crystal & system & method & remark & segregation energy from its most stable site in bulk Mo (negative if bound) [eV] \\
\hline
asymmetric coincidence-site-lattice GB in bcc Mo, Σ = 75, 52.2°, (3 $\bar{4}$ 0)/(2 $\bar{1}$1 10), with H interstitial & 210 sites prescreened with a machine-learned potential, this one at rank 2 from the most stable, 0.67 solute atoms per square nanometre & PBEsol & not checked against measurements & -0.96 \\